Calculated properties

Within r2SCAN on r2SCAN+rVV10 geometries, a Cl atom (bonded to W; accepting an H bond from O; one of 5 alike) of intact adsorbed WCl6 on amorphous HfO2 with 6.7 OH per nm² (coverage 0.84 per nm²) (remark: one small patch, and a learned potential made the glass; at best metastable, as a reacted form is lower; a bond of the surface opens) is found to have a ground-state partial charge on Cl from Bader analysis of -0.56 e, a final-state Bader charge of Cl, including the core-hole charge of 0.05 e, a Bader electrons gained by the adsorbate upon core-hole creation (overestimates the charge transfer) of 0.18 and an initial-state ΔBE(Cl 2p3/2) range across like atoms (max − min) of 0.31 eV.
A Cl atom (in Cl2H2O2V; bonded to V) of the adsorbed product of the step O-VOCl2* + H2O → O-VCl2(OH)2* (earlier: VOCl3 binds at O-H and loses Cl as HCl) on α-cristobalite SiO2(101) with 4.9 single silanols per nm² (coverage 0.61 per nm²) was studied in r2SCAN on r2SCAN+rVV10 geometries (remark: the product may have lower forms), where its ground-state partial charge on Cl from Bader analysis equals -0.38 e, its final-state Bader charge of Cl, including the core-hole charge equals 0.16 e and its Bader electrons gained by the adsorbate upon core-hole creation (overestimates the charge transfer) equals 0.23.
Within r2SCAN on r2SCAN+rVV10 geometries, a Cl atom (in Cl2HSi; bonded to Si) of reacted SiHCl3 (split into Cl2HSi (on Al) and Cl (on Al)) on clean Al(111) surface (coverage 0.91 per nm²) (remark: other products may be lower) is found to have a ground-state partial charge on Cl from Bader analysis of -0.76 e, a final-state Bader charge of Cl, including the core-hole charge of -0.07 e and a Bader electrons gained by the adsorbate upon core-hole creation (overestimates the charge transfer) of 0.49.
A Cl atom (bonded to W; Cl-W 2.27 Å; one of 2 alike) of intact adsorbed WCl5 on Mo(110) surface with a 1/2 ML (2×1) oxygen overlayer in threefold sites (coverage 0.89 per nm²) was studied in r2SCAN on r2SCAN+rVV10 geometries (remark: partly dissociated, with a bond stretched by over 18%; at best metastable, as a reacted form is lower; may include a change of magnetic state), where its final-state Bader charge of Cl, including the core-hole charge equals 0.03 e and its Bader electrons gained by the adsorbate upon core-hole creation (overestimates the charge transfer) equals 0.92.